compound; case; functional; remark; result
CoCp(CO)2 adsorbed on Si(100)-(2×1), with one NH2 and one H on each dimer, and every NH2 on the same side of the row; molecular adsorption, coverage 0.85 nm⁻²; r²SCAN+rVV10; -; "surface distortion energy 0.06 eV; deformation energy of the adsorbate 0.00 eV; interaction energy (E_int) of the distorted fragments, adsorbate and surface -0.63 eV; adsorption energy contribution from nonlocal vdW correlation -0.35 eV"
dicobalt hexacarbonyl tert-butylacetylene adsorbed on bare monoclinic HfO2(-111); molecular adsorption, coverage 0.76 nm⁻²; r²SCAN+rVV10; at best metastable, as a reacted form is lower in r2SCAN+rVV10; "surface distortion energy 1.57 eV; deformation energy of the adsorbate 1.88 eV; interaction energy (E_int) of the distorted fragments, adsorbate and surface -5.40 eV; adsorption energy contribution from nonlocal vdW correlation -0.86 eV"
CoCp2 adsorbed on Ru(0001), with a full layer of H in fcc hollows; molecular adsorption, coverage 0.99 nm⁻²; r²SCAN+rVV10; -; "surface distortion energy 0.00 eV; deformation energy of the adsorbate 0.11 eV; interaction energy (E_int) of the distorted fragments, adsorbate and surface -1.25 eV; adsorption energy contribution from nonlocal vdW correlation -0.52 eV"
CF3/α-Al2O3(0001) (clean surface); molecular adsorption, coverage 0.73 nm⁻²; r²SCAN+rVV10; -; "surface distortion energy 0.07 eV; deformation energy of the adsorbate 0.08 eV; interaction energy (E_int) of the distorted fragments, adsorbate and surface -0.60 eV; adsorption energy contribution from nonlocal vdW correlation -0.18 eV; change in zero-point vibrational energy on adsorption 0.02 eV; largest harmonic wavenumber of the adsorbed species 1315 1/cm"